First-principles data

[r2SCAN meta-GGA] Rh6CaSi4 (P-6m2): calculated density = 8.08 g/cm3, formation energy with respect to competing phases = -22 meV atom⁻¹, cohesive energy per atom = 5.81 eV atom⁻¹, DOS at E_F = 0.32 per eV per atom
[r2SCAN meta-GGA] MnP-type NiSi (Pnma), (111) surface, no spin: surface formation energy = 1.81 J/m2
[r2SCAN meta-GGA] CsLaCdS3 (Cmcm), (011) surface: surface formation energy = 0.40 J/m2
[r²SCAN+U] SrMo2O4 (I41/amd): calculated density = 5.64 g/cm3, formation energy with respect to competing phases = 46 meV atom⁻¹
[r2SCAN meta-GGA] K2SiTe5 (I4/mcm), neutral vacant tellurium site: change in net magnetic moment per vacancy = 0.00 μB
[HSE06+D3] Bi3SbTe6 (R3m): theoretical direct band gap = 0.51 eV, theoretical band-gap energy (incl. SOC) = 0.10 eV, calculated density = 7.88 g/cm3, formation energy with respect to competing phases = 1 meV atom⁻¹
[r2SCAN meta-GGA] beta-Ta2H: volume = 12.9 Å³/atom
[r²SCAN, against HSE06's band edges] Cu2ZnSiTeSe3 (Cm), Fe on Cu's site: donor depth below E_c = 0.53 eV, ionisation energy of the defect's deepest level with respect to the closer band edge = 0.53 eV
[r2SCAN meta-GGA] rhombohedral TiBaO3 (R3m): clamped-ion permittivity ε_∞ computed with the r2SCAN functional = 5.40 [expt.: TiBaO3 (P4mm): electronic permittivity 5.8 (from n squared)]
[the RPA on the rivals' mixture (on r²SCAN's orbitals)] Al12Mo (Im-3): energy above the mixture of competing phases (RPA) = -16 meV atom⁻¹
[r2SCAN meta-GGA] InSbSe (Pm), (101) surface (remark: may be polar): surface formation energy = 0.32 J/m2
[r2SCAN meta-GGA] Al4RhEr2Ge2 (I4/mmm), (001) surface: OH adsorption energy using the regularized-restored SCAN (r²SCAN) functional = -1.91 eV, energy of chlorine adsorption with the regularized-restored SCAN (r²SCAN) functional = -2.61 eV, atomic chlorine adsorption energy minus OH adsorption energy from the r²SCAN meta-GGA = -0.695 eV
[r²SCAN+rVV10] CdCu2GeTe3Se (Cm), (001) surface: surface formation energy = 0.45 J/m2
[the Wannier-Mott model (on r²SCAN's masses and permittivity)] ZnAl4As4Se (R3m) (remark: by the Wannier-Mott model): theoretical binding energy of the exciton associated with the optical gap = 0.02 eV
[HSE06 hybrid DFT] MoBiO4 (Cmcm): theoretical E_gap = 0.00 eV
[the study of doping limits (r²SCAN, against HSE06's band edges)] Cu2BaO2 (I41/amd): n-type dopability limit below the conduction-band minimum (CBM) = 0.955 eV